{"formula": "orthorhombic Si2CN4", "sg": "No. 41", "case": "magnesium at the silicon position", "xc": "HSE06 hybrid DFT", "remark": "this charge state isn't settled", "displacement of Mg from the lattice site in charge state 0 [angstrom]": 0.38}